Calculated properties

MoP in P$\bar{6}$m2, free-standing (11$\bar{2}$0) slab, 0.65 nm thick,, 4 atomic layers thick, top surface covered by an ordered chlorine overlayer at 5.6 atoms nm⁻², T = 300 K, current ∥ [1$\bar{1}$00] | PBEsol + non-self-consistent spin-orbit coupling on rescaled r2SCAN geometries (remark: not checked against measurements; functionals differ widely on its moments; the adsorbed atoms are so close that they probably repel and overlap) | ballistic conductance per unit width 3.50 G₀/nm | area-specific ballistic conductance G$_{bal}$/A 0.422 ×10¹⁵ S/m² | ballistic conductance per unit area relative to bulk 0.682 | conductivity relative to bulk at the same constant relaxation time 0.238 | fraction of the adsorbate-free film's ballistic conductance along the same lattice direction 1.11
the reaction N2H4* → 2 NH2* on Rh(211) precovered with 2.8 CH2CHCH2 per nm², 1.07 nm² cell | r2SCAN+rVV10//rev-vdW-DF2 (remark: the same calculation in rev-vdW-DF2 missed its lab check on clean surfaces' barriers; the slab's lower magnetic state isn't used) | E$_{TS}$ − E$_{IS}$, with the adsorbed reactant as initial state 0.60 eV | reverse activation barrier from the separately adsorbed products 2.35 eV | ΔE$_{a}$,app (covered − clean), with gas-phase reference states 0.60 eV
amorphous InGaZnO4 with 6.9 OH per nm², C atom (in C12H33HfN4; bonded to 2 H, N and C; one of 4 alike) of reacted Hf(NEtMe)4 (turned into C12H33HfN4 (with H from the slab, on Ga and O)), coverage 0.43 per nm² | r2SCAN on r2SCAN+rVV10 geometries (remark: one small patch, and a learned potential made the glass; the surface is metastable, as it has a lower form; other products may be lower) | atoms-in-molecules (AIM) charge on C in the ground state 0.40 e | net Bader charge of the core-ionized carbon atom, core-hole charge included -0.76 e | increase in the adsorbate's Bader electron population with the core hole (an overestimate of the charge transfer) 0.14 | initial-state C 1s CLS range over like atoms (max − min) 0.45 eV
amorphous In-Ga-O with In:Ga = 1:5, O atom (neighbours Ga at 1.84 Å (which has 4 O), Ga at 1.88 Å (6 O), Ga at 1.98 Å (6 O)), lower-energy rearrangement of defect-free quenched sample 3, with a broadening of 1 eV, photon energies calibrated to the peak measured for ZnO | r2SCAN with a full core hole (remark: not checked against measurements; a learned potential made the glass) | peak absorption cross section at the oxygen K edge (1st peak out of 2) 0.96 Mb | maximum cross-section σ$_{max}$ of O K-edge absorption peak 2 of 2 1.21 Mb
hydroxylated h-La$_{2}$O$_{3}$(0001) with 10.0 OH/nm², reaction OH* + MeOH → OMe* + H2O (surface group's replacement), 1.20 nm² simulation cell | RPBE//r2SCAN+rVV10 (remark: not checked against measurements) | adsorption energy prior to reaction, negative for binding -0.27 eV | energy of the separated products relative to the separated reactants 0.14 eV | product-complex energy relative to the separated reactants (products adsorbed, not yet desorbed) 0.17 eV | energy needed to release the adsorbed product into the gas phase -0.04 eV
scandium and tungsten co-doped tetragonal-phase Hf$_{0.5}$Zr$_{0.5}$O$_{2}$ (P42/nmc), at 12.5% and 6.25% of cation sites, respectively, stress-free, Hf$_{13}$Zr$_{13}$Sc$_{4}$W$_{2}$O$_{64}$ SQS supercell, one configuration | r2SCAN+rVV10 (remark: not checked against measurements; the tetragonal cell is distorted, and is tetragonal only on average) | average high-frequency dielectric constant ε$_{∞}$ 4.93
bare Ru(0001) surface, band of the Zn-C stretch of CH2 bonded to C and Zn (one mode per cell) at the reacting site before the step ZnEt* → Zn* + Et* (earlier: ZnEt2 dissociates at its bond to Et), slab model with a cell area of 1.0 nm² | r2SCAN+rVV10 (remark: not checked against measurements) | infrared band strength per cell for out-of-plane polarisation 5.5 km/mol
3C-SiC in F-43m, B on Si's site next to P on Si's site, 3C polytype, charge 0, Cs symmetry, local vibrational mode: the 2nd highest of 4, mostly of atoms other than the defect's P and B, in a phonon gap | HSE06 at r2SCAN's lattice (remark: its lab check passed, but had no case like this) | harmonic frequency ω 723 cm⁻¹
a single Fe adatom on W(100) | GGA-PBEsol (remark: the same calculation in r2SCAN+rVV10 missed its lab check on barriers) | activation energy for adatom hopping along the easiest direction 1.280 eV | hopping diffusion barrier along the second easiest direction 1.429 eV
pristine Co(0001), ordered monolayer of the amine C10H6F17N (R-NH2 → RNH2*, R = 1H,1H,2H,2H-perfluorodecyl), areal density 3.81 nm⁻², 2-molecule supercell | r2SCAN+rVV10 on rev-vdW-DF2 geometries (remark: not checked against measurements) | SAM formation energy per molecule vs the unfunctionalized surface and gas-phase precursor (negative if exothermic) -1.86 eV | surface work function prior to functionalisation 5.12 eV
IrCl3 adsorbed on the Ir(111) surface precovered with 4.8 × 10^14 C2H5/cm², 1.03 nm² cell | r2SCAN+rVV10//rev-vdW-DF2 (remark: the same calculation in rev-vdW-DF2 missed its lab check on clean surfaces) | E$_{ad}$ (negative = bound) -4.07 eV
BaF2(111), reaction Ba(CO)* + CO(g) → Ba(CO)2* at a top Ba atom (originally bonded to 7 F), 1.48 nm² cell | rev-vdW-DF2//r2SCAN+rVV10 (remark: not checked against measurements; a state may be metastable) | reaction energy for uptake of the ligand -0.10 eV
gaseous AsH2(NH2), name: aminoarsine | G0W0@ωB97X-D3(BJ)//ωB97X-D3(BJ) (remark: not checked against measurements) | ionisation energy of occupied level 6, counted from the highest, degenerate levels grouped 20.1 eV | ionisation energy of occupied level 7, counted from the highest, degenerate levels grouped 27.0 eV
oxidation of the Si–H bond in the silicon cluster model SiH(SiH$_{3}$)(OH)–H by HO$_{2}$⁻ in aqueous solution, multistep oxidation in 1 M etchant with 3 extra explicit solvent waters | LC-ωPBE-D3(BJ)/SMD//B3LYP-D4 (remark: this method missed its lab check) | activation free energy at 25 °C (largest rise from the reactants or any earlier minimum) 83.2 kJ/mol | log10(k$_{Eyring}$/s⁻¹) per bond at 25 °C with 1 mol/L etchant -1.8
aqueous cleavage of the Si-O bond of SiH2(SiH3)-OH (a cluster model of silicon) by water (helped by H3PO4), 3 added explicit waters, c(etchant) = 1 mol/L, along the associative path | ωB97M-V/SMD//B3LYP-D4 (remark: this method missed its lab check) | Gibbs free energy of the reactant complex relative to the separated reactants at 25 °C 25.9 kJ/mol | Gibbs free energy of the intermediate (adduct) relative to the separated reactants at 25 °C 62.4 kJ/mol | ΔG‡ of the second TS (Si–O scission with H transfer, 25 °C) measured from the separated reactants 62.5 kJ/mol | ΔG$_{PC}$ relative to isolated reactants (T = 25 °C) 19.6 kJ/mol
amorphous Ga-Zn-O with Ga:Zn = 2:1, O atom (bonded to 1 Ga and 3 Zn at 1.84 to 2.18 Å), pristine, quenched model 6 | HSE06 on r2SCAN geometries (remark: such values missed their lab check; a learned potential made the glass) | ¹⁷O quadrupole coupling C_Q (eQV_zz/h) -2.56 MHz
amorphous InGaZnO_x (In/Ga/Zn molar ratio 3/1/2), O atom (of those within 4 Å) whose 1s level changes most at an O vacancy (charge +2) | r2SCAN with a full core hole (remark: such values missed their lab check; a learned potential made the glass; some sites aren't minima in HSE06; some sites include a lasting rearrangement of the glass) | O K-edge XANES onset shift vs. the same atom without the defect (max of 29 sites) 0.62 eV | 1σ spread in the O K-edge onset shift across 29 sites 0.43 eV | edge-onset shift of the O K-edge X-ray absorption, same atom with versus without the defect, mean over 6 sites bonded to 2 In, 1 Ga and 1 Zn -0.10 eV | average defect-induced shift in the oxygen K-edge absorption onset over the 5 sites with 2 In and 2 Zn bonded neighbours, each referenced to the same atom without the defect -0.10 eV | averaged shift in the absorption threshold energy of the O K edge relative to the same atom without the defect, 3 sites bonded to 3 In -0.30 eV | edge-onset shift of the O K-edge X-ray absorption, same atom with versus without the defect, mean over 3 sites bonded to 1 In, 1 Ga and 1 Zn -0.35 eV
bond cleavage in NH$_{3}$* yielding NH$_{2}$* and H* on the (110) facet of Mo after preadsorption of 2.3 C5H4Et per nm², periodic surface cell of 1.75 square nanometres | rev-vdW-DF2 (remark: this method missed its lab check on clean surfaces' barriers) | E$_{TS}$ − E$_{IS}$, with the adsorbed reactant as initial state 0.55 eV | reverse activation barrier from the separately adsorbed products 1.68 eV
amorphous In-Zn oxide (In:Zn = 1:1), O atom (bonded to 3 In and 1 Zn at 2.06 to 2.30 Å), defect-free, quenched sample 6 | r²SCAN (remark: such values missed their lab check; a learned potential made the glass) | ¹⁷O quadrupole coupling C_Q (eQV_zz/h) -1.86 MHz | η$_{Q}$ 0.56
wurtzite AlN in P63mc, W on Al's site, charge +1, spin 1, about C3v symmetry, nucleus: N with 4 Al at 1.86 to 1.90 Å, 4.23 Å from the atom with the most spin, mean of 6 alike | HSE | ¹⁴N A-tensor eigenvalue of smallest magnitude 0.38 MHz | ¹⁴N HFC principal value A$_{ii}$ (second largest in magnitude) 0.42 MHz | principal ¹⁴N hyperfine coupling constant of largest magnitude 0.72 MHz | part of the ¹⁴N hyperfine constant a$_{iso}$ due to core-electron spin polarization -0.04 MHz
amorphous Al2O3 between Mo(110) electrodes with 6.2 more O per nm², added N atom (bonded to 1 Al at 1.85 Å and 3 Mo at 1.97 to 2.04 Å; 1.0 Å outside the electrode's outer plane) at N on O's site (1.0 Å outside the electrode's outer plane) in a stack | LAK ΔSCF on r2SCAN geometries (remark: atoms' shifts narrowly missed their lab check; one small model of the interface; the stack has a lower, rebuilt form; includes a wider rearrangement of the stack; atoms move off their sites; the oxide's binding energies are probably too high) | N 1s core-electron binding energy (CEBE) from the Fermi level, with one-line calibration to experiment 396.15 eV
glassy SrTiO$_{3}$, reaction Sr-O + H2 → Sr-H + H-O of one molecule with one Sr-O bond, averaged over 3 representative bonds | r2SCAN+rVV10 (remark: this method missed its lab check on reaction energies; a learned potential made the glass; the search is unsure in glasses with a metal; reducing the cations instead may be far more favourable; many such bonds gave no path; at some sites the attacked bond doesn't fully break) | product-state energy with the free molecule plus empty glass as the zero of energy (negative = more stable) 1.20 eV
O$_{4}$SiZr in I4$_{1}$/amd, complex of lanthanum on the zirconium site and a missing oxygen atom, charge state +1 | r²SCAN | O Bader charge (one atom, 2.3 Å from the defect center) -1.50 e | 2-atom average of the O net atomic charge (Bader) at 2.5 Å from the defect center -1.50 e | 2-atom average of the O net atomic charge (Bader) at 2.6 Å from the defect center -1.49 e | Zr Bader charge (one atom, 3.0 Å from the defect center) 2.73 e | Si Bader charge (one atom, 3.1 Å from the defect center) 3.19 e | 2-atom average of the O net atomic charge (Bader) at 3.2 Å from the defect center -1.49 e
Ag at an Zr site in a-Ru$_{50}$Zr$_{50}$, averaged over sites | r²SCAN (remark: not checked against measurements; a learned potential made the glass; some hops end in hardly any well; only 1 site gave a value; sites were chosen for an easy hop of the host's atom) | barrier to jump into a neighbouring Zr vacancy 0.32 eV
amorphous Ta2O5, reaction Ta-O + H2S → Ta-SH + H-O of one molecule with one Ta-O bond, at one 2.02 Å bond picked as typical, with the attacked Ta bonded to 6 O, and the leaving O to 2 Ta at an angle of 167° to the bond | transition-state theory on r2SCAN+rVV10 (remark: not checked against measurements; a learned potential made the glass; other bonds change too; includes the molecule's move from another atom, where it may react more easily; the attacked bond doesn't fully break; no tunnelling or back reaction) | common logarithm of the preexponential factor A in s⁻¹ (T = 25 °C, zero-point contribution included) 14.5 | common logarithm of the preexponential factor A in s⁻¹ (T = 400 °C, zero-point contribution included) 13.7 | common logarithm of the preexponential factor A in s⁻¹ (T = 900 °C, zero-point contribution included) 13.5
F at the Σ9 (114)[1-10] symmetric tilt grain boundary in fcc Cu, one solute atom per 1.08 nm² | r²SCAN (remark: this method missed its lab check) | E$_{seg}$ at the most favorable segregation site, relative to a substitutional site in bulk Cu (negative if bound) -0.48 eV
short-circuited Ru/wz-AlN/Ru heterostructure with all layers (0001)-oriented, 8 cation planes thick, hcp Ru strained to fit the film, abrupt single-domain model, with 1 N added for each outermost cation at its top interface, polarized away from the top interface | PBEsol on r2SCAN+rVV10 geometries (remark: the same calculation in HSE06 missed its lab check) | electron Schottky barrier height with polarization pointing away from the interface 2.76 eV | electron SBH at the interface on the head side of the polarization vector 2.72 eV | depth of the valence-band maximum below the electrode Fermi level (P away from the interface) 1.46 eV | E$_{F}$ − E$_{V}$ at the interface that the polarisation points towards 1.50 eV
(0001) surface of GaN with three quarters of the topmost gallium atoms capped by NH$_{2}$ and the remainder by NH$_{3}$, etch step *Ga + *NH2 + HBr(g) → *Ga-Br + NH3(g) (HBr turning NH2 into NH3), in-plane supercell area: 1.05 nm2 | RPBE//r2SCAN+rVV10 (remark: not checked against measurements; the polar slab has an unscreened field) | energy of the separated products relative to the separated reactants, at the most favourable site found -1.13 eV | final-state energy before desorption, relative to the separated reactants -0.34 eV
amorphous InGaZnO_x (In/Ga/Zn molar ratio 2/3/1), O atom (bonded to 1 In and 2 Ga; 3.31 Å from the defect) (the lower in shift of 2 such) at interstitial H (charge -1; as a hydroxyl; nearest metals Ga at 2.4 Å, Ga at 2.5 Å, In at 2.6 Å, Ga at 2.8 Å and In at 3.2 Å) | r²SCAN (remark: not checked against measurements; a learned potential made the glass; the structure isn't a minimum in HSE06; metals trap two of the electrons, and in HSE06 such forms are almost never as stable as charge +1; without the cell's charged background, about 0.2 eV higher per unit of positive charge; with the core hole its sign may differ) | initial-state chemical shift of the O 1s binding energy from its mean in the defect-free film -0.26 eV | defect-induced initial-state shift in the O 1s binding energy of the same atom -0.36 eV
near-interface C_O with added H in a-SiO$_{2}$/a-InGaZnO$_{4}$ (model 2), at a depth of 1.9 Å in amorphous InGaZnO$_{4}$ from interface 1 | HSE (remark: one site in one model; this method missed its lab check) | C$\bar{1}$3 A$_{iso}$ for the atom with the most unpaired spin in the +4 charge state 158.8 MHz
Ge-Ge bond oxidation by aqueous H$_{2}$SO$_{5}$ in wet etching of germanium (modeled as a Ge(GeH$_{3}$)(OH)$_{2}$-GeH$_{3}$ cluster), nonconcerted oxidation, 3 additional explicit H₂O, 1 M preformed etchant complex | ωB97M-V/C-PCM//B3LYP-D4 (remark: this method missed its lab check) | Gibbs free energy of the reactant complex relative to the separated reactants at 25 °C 2.4 kJ/mol | Gibbs free energy of the intermediate (adduct) relative to the separated reactants at 25 °C 18.8 kJ/mol | ΔG$_{PC}$ relative to isolated reactants (T = 25 °C) -386.7 kJ/mol
S on Se's site beside a vacancy of Se across the layer in free-standing monolayer 2H-WSe2 | HSE (remark: not checked against measurements) | E$_{f}$^0 (α-S and solid Se references) 2.44 eV